With PBEsol, we obtain for a neutral native selenium interstitial (Se_i) in CuGeAsSe (space group R3m) (simulation box of 28 atoms) an average DOS within approximately ±0.4 eV of the Fermi level of 0.312 states/eV per atom.

With PBEsol, we obtain for VNiGe (space group P21/m) an average DOS within approximately ±0.2 eV of the Fermi level of 0.594 states/eV per atom, a GH of 82.36 GPa, an E_VRH of 216.2 GPa, a ν_VRH of 0.312, a polycrystalline P-wave velocity of 6.087 km/s and a transverse acoustic velocity vT in polycrystalline form of 3.179 km/s.

Calculations on a neutral Sr vacancy in Sr2Rh4BiSb3 (space group C222) (30-atom cell, from the pure elements) with MACE-MPA-0 (machine-learned potential) yield a defect formation enthalpy ΔHf of 3.18 eV.

With r2SCAN+SOC, we obtain for an InAg4(10-11) slab (space group R-3m) (t_film = 7.7 Å) a work function of 4.03 eV.